orthorhombic GeTe (Cmc21), using the SiTe cell parameters by rev-vdW-DF2 => DOS near EF (about ±0.2 eV) 0.219 states/eV per atom, average Fermi velocity 3.367 10⁵ m/s
trigonal In2Bi2S5 (P-3m1) by vdW-DF-C09 => ΔEf -0.59 eV per atom
monoclinic Ga2Al4PNAs4 (Cm) by PBEsol+D3(BJ) => calculated band gap 0.27 eV
rhombohedral RbClF2 (R-3m) by MS1 (remark: doubtful) => hole effective mass mh* harmonically averaged over directions 4.333 m₀